When oxygen vacancy occupied by one hydrogen atom in low-density amorphous InGaZnO4 (ρ = 5.24 g/cm³) (site-averaged) is calculated with r2SCAN + transition-state theory (remark: a learned potential made the glass; not checked against measurements), the log10 k_hop(100 °C) in s⁻¹, minimum-Ea H migration between metal cations, defect charge +1 is -4.0, the log10 k_hop(250 °C) in s⁻¹, minimum-Ea H migration between metal cations, defect charge +1 is 1.0 and the log10 k_hop(400 °C) in s⁻¹, minimum-Ea H migration between metal cations, defect charge +1 is 3.7.
We ran r2SCAN + transition-state theory on H_i in a-In-Ga-Zn-O (In:Ga:Zn = 5:1:3) (site-averaged) (remark: a learned potential made the glass; not checked against measurements) and found that its log10 k_hop(100 °C) in s⁻¹, minimum-Ea H⁺ transfer to a neighbouring O, defect charge +1 is 4.3, its log10 k_hop(250 °C) in s⁻¹, minimum-Ea H⁺ transfer to a neighbouring O, defect charge +1 is 6.9 and its log10 k_hop(400 °C) in s⁻¹, minimum-Ea H⁺ transfer to a neighbouring O, defect charge +1 is 8.2.
We ran r2SCAN + transition-state theory on an H-occupied O vacancy in amorphous In-Zn oxide with In:Zn = 1:5 (site-averaged) (remark: a learned potential made the glass; not checked against measurements; in r2SCAN it would probably ionise first at some sites) and found that its lg(k/s⁻¹) at 100 °C of the lowest-barrier reaction turning metal-bound H into hydroxyl, q = +1 is -2.4, its lg(k/s⁻¹) at 250 °C of the lowest-barrier reaction turning metal-bound H into hydroxyl, q = +1 is 2.1 and its lg(k/s⁻¹) at 400 °C of the lowest-barrier reaction turning metal-bound H into hydroxyl, q = +1 is 4.7.
We ran r2SCAN + transition-state theory on H_i in a-In-Ga-Zn-O (In:Ga:Zn = 4:1:1) (site-averaged) (remark: a learned potential made the glass; not checked against measurements) and found that its log10 k_hop(100 °C) in s⁻¹, minimum-Ea H⁺ transfer to a neighbouring O, defect charge +1 is 6.8, its log10 k_hop(250 °C) in s⁻¹, minimum-Ea H⁺ transfer to a neighbouring O, defect charge +1 is 8.6 and its log10 k_hop(400 °C) in s⁻¹, minimum-Ea H⁺ transfer to a neighbouring O, defect charge +1 is 9.6.
When an O vacancy occupied by a single H atom in amorphous In-Ga-Zn-O (In:Ga:Zn = 3:1:1) (site-averaged) is calculated with DD-PBE0 + transition-state theory with r2SCAN prefactors (remark: a learned potential made the glass; not checked against measurements; in r2SCAN it would probably ionise first at some sites), the lg(k/s⁻¹) at 100 °C of the lowest-barrier reaction turning metal-bound H into hydroxyl, q = +1 is -1.1, the lg(k/s⁻¹) at 250 °C of the lowest-barrier reaction turning metal-bound H into hydroxyl, q = +1 is 3.0 and the lg(k/s⁻¹) at 400 °C of the lowest-barrier reaction turning metal-bound H into hydroxyl, q = +1 is 5.3.
We ran r2SCAN + transition-state theory on an interstitial H2 molecule in amorphous In2O3 (mean over sites beside voids) (remark: a learned potential made the glass; not checked against measurements) and found that its log10 rate of the lowest-barrier H2 diffusion hop, in s⁻¹, charge state 0, T = 100 °C is 1.5, its log10 rate of the lowest-barrier H2 diffusion hop, in s⁻¹, charge state 0, T = 250 °C is 4.7 and its log10 rate of the lowest-barrier H2 diffusion hop, in s⁻¹, charge state 0, T = 400 °C is 6.4.
We ran DD-PBE0 + transition-state theory with r2SCAN prefactors on an H-occupied O vacancy in amorphous In-Ga oxide with In:Ga = 1:1 (site-averaged) (remark: a learned potential made the glass; not checked against measurements; in r2SCAN it would probably ionise first at some sites) and found that its lg(k/s⁻¹) at 100 °C of the lowest-barrier reaction turning metal-bound H into hydroxyl, q = +1 is -2.0, its lg(k/s⁻¹) at 250 °C of the lowest-barrier reaction turning metal-bound H into hydroxyl, q = +1 is 2.3 and its lg(k/s⁻¹) at 400 °C of the lowest-barrier reaction turning metal-bound H into hydroxyl, q = +1 is 4.7.
When H_i in a-In-Ga-Zn-O (In:Ga:Zn = 1:1:4) (site-averaged) is calculated with HSE06 (relaxed in HSE06) + transition-state theory with r2SCAN prefactors (remark: a learned potential made the glass; not checked against measurements; in r2SCAN it would probably ionise first at some sites), the log10 k_hop(100 °C) in s⁻¹, minimum-Ea H migration between metal cations, defect charge -1 is 3.4, the log10 k_hop(250 °C) in s⁻¹, minimum-Ea H migration between metal cations, defect charge -1 is 6.1 and the log10 k_hop(400 °C) in s⁻¹, minimum-Ea H migration between metal cations, defect charge -1 is 7.6.
We ran HSE06 + transition-state theory with r2SCAN prefactors on the V_O-2H complex in a-InGaO with In:Ga = 2:1 (site-averaged) (remark: a learned potential made the glass; not checked against measurements; only 4 of 8 sites gave a value; in r2SCAN it would probably ionise first at some sites) and found that its lg of the lowest-barrier 2 metal–H → metal–H + hydroxyl rate in s⁻¹, 0 charge state, 100 °C is -3.6, its lg of the lowest-barrier 2 metal–H → metal–H + hydroxyl rate in s⁻¹, 0 charge state, 250 °C is 1.3 and its lg of the lowest-barrier 2 metal–H → metal–H + hydroxyl rate in s⁻¹, 0 charge state, 400 °C is 4.0.
We ran HSE06 + transition-state theory with r2SCAN prefactors on an O vacancy occupied by two H in amorphous In-Ga-Zn oxide with In:Ga:Zn = 1:2:1 (site-averaged) (remark: a learned potential made the glass; not checked against measurements) and found that its log10 k_hop(100 °C) in s⁻¹, minimum-Ea H migration between metal cations, defect charge 0 is 4.0, its log10 k_hop(250 °C) in s⁻¹, minimum-Ea H migration between metal cations, defect charge 0 is 6.5 and its log10 k_hop(400 °C) in s⁻¹, minimum-Ea H migration between metal cations, defect charge 0 is 7.9.
When an O vacancy occupied by two H in amorphous In-Ga-Zn oxide with In:Ga:Zn = 2:3:1 (site-averaged) is calculated with DD-PBE0 + transition-state theory with r2SCAN prefactors (remark: a learned potential made the glass; not checked against measurements; in r2SCAN it would probably ionise first at some sites), the log10 k_hop(100 °C) in s⁻¹, minimum-Ea H migration between metal cations, defect charge 0 is -2.8, the log10 k_hop(250 °C) in s⁻¹, minimum-Ea H migration between metal cations, defect charge 0 is 1.7 and the log10 k_hop(400 °C) in s⁻¹, minimum-Ea H migration between metal cations, defect charge 0 is 4.2.
We ran HSE06 (relaxed in HSE06) + transition-state theory with r2SCAN prefactors on interstitial H in amorphous In-Ga-Zn oxide (In:Ga:Zn = 3:1:2) (mean over sites) (remark: a learned potential made the glass; not checked against measurements; in r2SCAN it would probably ionise first at some sites) and found that its log10 k_hop(100 °C) in s⁻¹, minimum-Ea H migration between metal cations, defect charge -1 is 2.1, its log10 k_hop(250 °C) in s⁻¹, minimum-Ea H migration between metal cations, defect charge -1 is 5.2 and its log10 k_hop(400 °C) in s⁻¹, minimum-Ea H migration between metal cations, defect charge -1 is 7.0.
When an O vacancy occupied by two H in amorphous In-Ga-Zn oxide with In:Ga:Zn = 5:1:6 (site-averaged) is calculated with HSE06 + transition-state theory with r2SCAN prefactors (remark: a learned potential made the glass; not checked against measurements; a larger cell would probably lower r2SCAN's barrier at some sites), the log10 of the lowest-barrier hop rate per second, two H on metals → H2, charge 0, 100 °C is -5.5, the log10 of the lowest-barrier hop rate per second, two H on metals → H2, charge 0, 250 °C is -0.1 and the log10 of the lowest-barrier hop rate per second, two H on metals → H2, charge 0, 400 °C is 3.0.
We ran HSE06 + transition-state theory with r2SCAN prefactors on an H-occupied O vacancy in amorphous Ga-Zn oxide with Ga:Zn = 2:1 (site-averaged) (remark: a learned potential made the glass; not checked against measurements) and found that its log10 k_hop(100 °C) in s⁻¹, minimum-Ea H migration between metal cations, defect charge +1 is -11.7, its log10 k_hop(250 °C) in s⁻¹, minimum-Ea H migration between metal cations, defect charge +1 is -4.5 and its log10 k_hop(400 °C) in s⁻¹, minimum-Ea H migration between metal cations, defect charge +1 is -0.5.
When oxygen vacancy in amorphous In–Ga–Zn–O (In:Ga:Zn = 1:3:6) (site-averaged) is calculated with HSE06 + transition-state theory with r2SCAN prefactors (remark: a learned potential made the glass; not checked against measurements), the lg(k/s⁻¹) of lowest-barrier vacancy hopping at 100 °C in charge state +2 is 3.4, the lg(k/s⁻¹) of lowest-barrier vacancy hopping at 250 °C in charge state +2 is 6.2 and the lg(k/s⁻¹) of lowest-barrier vacancy hopping at 400 °C in charge state +2 is 7.7.
We ran r2SCAN + transition-state theory on V_O in a-Ga-Zn-O (Ga:Zn = 1:1) (site-averaged) (remark: a learned potential made the glass; not checked against measurements) and found that its lg(k/s⁻¹) of lowest-barrier vacancy hopping at 100 °C in charge state +2 is 2.8, its lg(k/s⁻¹) of lowest-barrier vacancy hopping at 250 °C in charge state +2 is 5.7 and its lg(k/s⁻¹) of lowest-barrier vacancy hopping at 400 °C in charge state +2 is 7.4.
We ran DD-PBE0 + transition-state theory with r2SCAN prefactors on interstitial H in non-crystalline In-Ga oxide of metal ratio In:Ga = 1:2 (site-averaged) (remark: a learned potential made the glass; not checked against measurements) and found that its log10 k_hop(100 °C) in s⁻¹, minimum-Ea H⁺ transfer to a neighbouring O, defect charge +1 is 3.6, its log10 k_hop(250 °C) in s⁻¹, minimum-Ea H⁺ transfer to a neighbouring O, defect charge +1 is 5.9 and its log10 k_hop(400 °C) in s⁻¹, minimum-Ea H⁺ transfer to a neighbouring O, defect charge +1 is 7.5.
When H2 as a molecular interstitial in an amorphous oxide with cation composition In:Zn = 1:3 (mean over sites beside voids) is calculated with HSE06 + transition-state theory with r2SCAN prefactors (remark: a learned potential made the glass; not checked against measurements), the log10 rate of the lowest-barrier H2 diffusion hop, in s⁻¹, charge state 0, T = 100 °C is 0.6, the log10 rate of the lowest-barrier H2 diffusion hop, in s⁻¹, charge state 0, T = 250 °C is 4.1 and the log10 rate of the lowest-barrier H2 diffusion hop, in s⁻¹, charge state 0, T = 400 °C is 6.0.
We ran DD-PBE0 + transition-state theory with r2SCAN prefactors on an O vacancy occupied by a single H atom in amorphous In-Sn-Zn-O (In:Sn:Zn = 3:1:2) (site-averaged) (remark: a learned potential made the glass; not checked against measurements; in r2SCAN it would probably ionise first at some sites) and found that its lg(k/s⁻¹) at 100 °C of the lowest-barrier reaction turning metal-bound H into hydroxyl, q = +1 is -1.2, its lg(k/s⁻¹) at 250 °C of the lowest-barrier reaction turning metal-bound H into hydroxyl, q = +1 is 2.8 and its lg(k/s⁻¹) at 400 °C of the lowest-barrier reaction turning metal-bound H into hydroxyl, q = +1 is 5.2.
When an O vacancy holding one H in amorphous In-Zn oxide (In:Zn = 1:1) (mean over sites) is calculated with HSE06 + transition-state theory with r2SCAN prefactors (remark: a learned potential made the glass; not checked against measurements; only 9 of 21 sites gave a value; in r2SCAN it would probably ionise first at some sites), the log10 k_hop(100 °C) in s⁻¹, minimum-Ea H migration between metal cations, defect charge +1 is -5.4, the log10 k_hop(250 °C) in s⁻¹, minimum-Ea H migration between metal cations, defect charge +1 is 0.0 and the log10 k_hop(400 °C) in s⁻¹, minimum-Ea H migration between metal cations, defect charge +1 is 3.0.
We ran HSE06 + transition-state theory with r2SCAN prefactors on interstitial H in amorphous In-Ga-Zn oxide (In:Ga:Zn = 2:1:1) (mean over sites) (remark: a learned potential made the glass; not checked against measurements; only 8 of 32 sites gave a value; in r2SCAN it would probably ionise first at some sites; a larger cell would probably lower r2SCAN's barrier at most sites) and found that its lg(k/s⁻¹) at 100 °C of the lowest-barrier reaction turning metal-bound H into hydroxyl, q = -1 is -1.1, its lg(k/s⁻¹) at 250 °C of the lowest-barrier reaction turning metal-bound H into hydroxyl, q = -1 is 3.0 and its lg(k/s⁻¹) at 400 °C of the lowest-barrier reaction turning metal-bound H into hydroxyl, q = -1 is 5.3.
When interstitial H in amorphous In-Ga-Zn oxide (In:Ga:Zn = 2:1:3) (mean over sites) is calculated with HISS + transition-state theory with r2SCAN prefactors (remark: a learned potential made the glass; not checked against measurements; in r2SCAN it would probably ionise first at some sites), the log10 k_hop(100 °C) in s⁻¹, minimum-Ea H migration between metal cations, defect charge -1 is 1.9, the log10 k_hop(250 °C) in s⁻¹, minimum-Ea H migration between metal cations, defect charge -1 is 5.1 and the log10 k_hop(400 °C) in s⁻¹, minimum-Ea H migration between metal cations, defect charge -1 is 7.0.
When an O vacancy holding one H in amorphous In-Zn oxide (In:Zn = 5:1) (mean over sites) is calculated with HSE06 (relaxed in HSE06) + transition-state theory with r2SCAN prefactors (remark: a learned potential made the glass; not checked against measurements; in r2SCAN it would probably ionise first at some sites), the lg(k/s⁻¹) at 100 °C of the lowest-barrier reaction turning metal-bound H into hydroxyl, q = +1 is -1.3, the lg(k/s⁻¹) at 250 °C of the lowest-barrier reaction turning metal-bound H into hydroxyl, q = +1 is 2.8 and the lg(k/s⁻¹) at 400 °C of the lowest-barrier reaction turning metal-bound H into hydroxyl, q = +1 is 5.2.
When an O vacancy holding two H in amorphous In-Ga-Zn oxide (In:Ga:Zn = 3:2:1) (mean over sites) is calculated with DD-PBE0 + transition-state theory with r2SCAN prefactors (remark: a learned potential made the glass; not checked against measurements; in r2SCAN it would probably ionise first at some sites), the lg of the lowest-barrier 2 metal–H → metal–H + hydroxyl rate in s⁻¹, 0 charge state, 100 °C is -4.0, the lg of the lowest-barrier 2 metal–H → metal–H + hydroxyl rate in s⁻¹, 0 charge state, 250 °C is 0.9 and the lg of the lowest-barrier 2 metal–H → metal–H + hydroxyl rate in s⁻¹, 0 charge state, 400 °C is 3.6.